Calculated properties

## monoclinic hafnium dioxide, substitutional Mn impurity at the Hf site, charge -2, 5 unpaired electrons, no free-carrier scattering, averaged over directions
HSE06 (partly with r²SCAN force constants) + T-matrix and Boltzmann transport results
remark: the same calculation in r2SCAN missed its lab check on dopants that give free carriers; the defect's scattering is probably a little low; leaves out scattering by the defect's spin or reorientation; the host's anharmonic force constants fit less well than usual
critical defect density nc for a 10% loss of lattice thermal conductivity (LTC) at room temperature: 8e+19 per cm³

## AlSb (aluminium antimonide), substitutional C impurity at the Al site, charge -1, no free-carrier scattering
PBEsol (partly with r²SCAN force constants) + T-matrix and Boltzmann transport results
remark: the same calculation in r2SCAN missed its lab check on dopants that give free carriers; the defect's scattering is probably a little low; from a small supercell, whose images affect the defect strongly
critical defect density nc for a 10% loss of lattice thermal conductivity (LTC) at room temperature: 1.6e+19 per cm³
critical defect density nc for a 50% loss of lattice thermal conductivity (LTC) at room temperature: 2e+20 per cm³

## rutile SnO2 (P42/mnm), interstitial Cu, charge +2, 1 unpaired electron, no free-carrier scattering, averaged over directions
HSE06 (partly with r²SCAN force constants) + T-matrix and Boltzmann transport results
remark: the same calculation in r2SCAN missed its lab check on dopants that give free carriers; the defect's scattering is probably a little low; leaves out scattering by the defect's spin or reorientation
critical defect density nc for a 10% loss of lattice thermal conductivity (LTC) at room temperature: 1.4e+19 per cm³
critical defect density nc for a 50% loss of lattice thermal conductivity (LTC) at room temperature: 2e+20 per cm³

## Si (elemental silicon), substitutional Cl impurity, charge +2, 1 unpaired electron, no free-carrier scattering
r²SCAN + T-matrix and Boltzmann transport results
remark: this method missed its lab check on dopants that give free carriers; leaves out scattering by the defect's spin or reorientation; rough, as an atom is too loosely held to be harmonic; its structure depends on the supercell's size
critical defect density nc for a 10% loss of lattice thermal conductivity (LTC) at room temperature: 1.4e+18 per cm³
critical defect density nc for a 50% loss of lattice thermal conductivity (LTC) at room temperature: 2.6e+19 per cm³

## BN (boron nitride) (#216), substitutional Cu impurity at the B site, charge -1, 1 unpaired electron, no free-carrier scattering
r²SCAN + T-matrix and Boltzmann transport results
remark: this method missed its lab check on dopants that give free carriers; the defect's scattering is probably a little low; leaves out scattering by the defect's spin or reorientation; rough, as its electronic state depends on the k-points; the force constants are rough
critical defect density nc for a 10% loss of lattice thermal conductivity (LTC) at room temperature: 2.4e+18 per cm³
critical defect density nc for a 50% loss of lattice thermal conductivity (LTC) at room temperature: 3.8e+19 per cm³